Formula; Space group; System; Theory; Result
Na3LuSb2; Ibam; -; HSE06; calculated band gap 1.29 eV
PaXeF7; P1; -; r2SCAN+D4; volume 17.4 Å³ per atom
YBeO2F; C2221; -; r²SCAN; "density 4.59 g/cm³; energy above competing phases 209 meV/atom; cohesive energy 6.40 eV/atom"
M-gadolinium tantalate; -; -; r²SCAN; "density 8.81 g/cm³; energy above competing phases -58 meV/atom; cohesive energy 7.40 eV/atom"
sodium lithium beryllium arsenide (NaLiBe2As2); P6_3/mmc, #194; -; r²SCAN; volume 17.2 Å³ per atom
NaBe4P3; P4/mmm; -; HSE06; calculated least direct gap 1.68 eV
YCo2 intermetallic; P6_3/mmc, #194; -; r2SCAN with spin-orbit coupling, self-consistent; "self-consistent anisotropy constant K in r2SCAN 0.25 MJ/m³; self-consistent anisotropy energy per magnetic atom in r2SCAN 0.036 meV"
Na2AgSb; F-43m; -; HSE06; calculated band gap 0.29 eV
Cr3B2O8; R-3m; -; PBE; "largest atomic moment 1.89 μB; magnetisation 0.00 T; size of the spin polarisation at Fermi level 0.0 %; lead of parallel spins over the best other order -256 meV per magnetic atom"
cesium thallium iodide (CsTl4I5); I4/m, #87; -; r2SCAN+rVV10; volume 44.8 Å³ per atom
Cr2LiAsO6; R3, #146; element: Li; r2SCAN+U; "mean binding energy of the Li 4.79 eV per atom; mean voltage for removing all the Li 4.79 V; swelling with the Li, against the emptied crystal 2.6 %; energy above rivals with all the Li removed 186 meV per atom; mean voltage of taking out all its Li 4.79 V"
thallium oxychloride; Pmmn, #59; -; vdW-DF3-opt2; "calculated excess of a free layer's least direct gap over its band gap 0.27 eV; depth of a free layer's highest filled level below the vacuum's 7.69 eV; step in the vacuum level across a free layer 0.00 eV; calculated excess of a free layer's band gap over the crystal's 0.39 eV; net moment of a free layer 0 μB per nm²"